With DFT-r2SCAN, we obtain for InGa2P3 [I-4m2, No. 119] ((001) biaxial strain, ε = +2.4%) a strain normal to the (001) plane of -2.268 %. With DFT-r2SCAN, we obtain for BaRuAs [P4/nmm, No. 129] ((001) biaxial strain, ε = -1%) a strain normal to the (001) plane of 0.727 %. With DFT-r2SCAN, we obtain for MgZnTe2 [P-4m2, No. 115] ((001) biaxial strain, ε = -1.5%) a strain normal to the (001) plane of 1.705 %. Calculations on In4As2PSb [I-4, No. 82] ((001) biaxial strain, ε = -1%) with DFT-r2SCAN yield a strain normal to the (001) plane of 1.071 %. Calculations on La2O2Se [I4/mmm, No. 139] ((001) biaxial strain, ε = +0.5%) with DFT-r2SCAN yield a strain normal to the (001) plane of -0.335 %. Calculations on MgNb2Ni3 [P4/mmm, No. 123] ((001) biaxial strain, ε = +1.6%) with DFT-r2SCAN yield a strain normal to the (001) plane of -1.673 %. Calculations on TeO2 [Fdd2] (+3% biaxial strain in the (001) plane) with DFT-r2SCAN yield a strain normal to the (001) plane of -2.642 %. Calculations on AgPbSeF [P4/nmm] (-1.5% biaxial strain in the (001) plane) with DFT-r2SCAN yield a strain normal to the (001) plane of 1.985 %. With r2SCAN+rVV10, we obtain for SnO [Pmn21] (-2% biaxial strain in the (001) plane) a strain normal to the (001) plane of 3.455 %. With DFT-r2SCAN, we obtain for SnGeSi4 [I-4m2, No. 119] ((001) biaxial strain, ε = -2.25%) a strain normal to the (001) plane of 1.667 %. With DFT-r2SCAN, we obtain for MgZnSe2 [P-4m2, No. 115] ((001) biaxial strain, ε = +1.5%) a strain normal to the (001) plane of -1.839 %. Calculations on LuCoPO [P4/nmm] (+1.5% biaxial strain in the (001) plane) with DFT-r2SCAN yield a strain normal to the (001) plane of -1.434 %. With DFT-HSE06, we obtain for KTaAs2 [I-42d, No. 122] ((001) biaxial strain, ε = +1.6%) a strain normal to the (001) plane of -2.477 %. With DFT-r2SCAN, we obtain for MgLa2Y [P4mm, No. 99] ((001) biaxial strain, ε = -1.6%) a strain normal to the (001) plane of 2.547 %. With DFT-r2SCAN, we obtain for CsRbTe [P4/nmm, No. 129] ((001) biaxial strain, ε = -1.5%) a strain normal to the (001) plane of 1.361 %. Calculations on SrNiRuGe2 [I-4m2, No. 119] ((001) biaxial strain, ε = +1.5%) with DFT-r2SCAN yield a strain normal to the (001) plane of -1.948 %.